crystal, symmetry, theory, remark, result
BiAlCu₂O₆, R3, GGA-PBEsol, without LO-TO splitting, highest zone-center phonon frequency 560 cm⁻¹
ZnSr₂As₂, P3m1, GGA-PBEsol, -, formation energy -0.83 eV per atom
Mg₂SiGeSe₆, R3, GGA-PBEsol, -, shear modulus (Hill average) 26.71 GPa; Young's modulus (Hill average) 70.33 GPa; highest zone-centre vibration of the computed cell 339.1 cm⁻¹; energy of mixing from MgGeSe3 and MgSiSe3 in the R-3 structure 0.646 meV/atom; Poisson's ratio (Hill average) 0.317; longitudinal speed of sound in a polycrystal 4.558 km/s
ZnPt₄Ba, F4̄3m, PET-OMat-S (machine-learned potential), -, volume 19.7 Å³ per atom
RbNaCdSnCl6, R3, r²SCAN, -, formation energy -1.60 eV per atom
Co₃Ni₂Pt, P4/mmm, EAM (force field), -, lowest optical phonon at the zone centre (negative if imaginary) 79.33 cm⁻¹
Mg₂GeSiAs₄, I4̄, GGA-PBEsol, -, elastic constant C13 49.94 GPa; elastic constant C33 66.86 GPa; elastic constant C44 38.46 GPa; Poisson's ratio (Hill average) 0.310; longitudinal speed of sound in a polycrystal 4.909 km/s; transverse speed of sound in a polycrystal 2.577 km/s
Ga4P3As, R-3m, GGA-PBEsol, -, density of states within about 0.2 eV of the Fermi level 0.470 states/eV per atom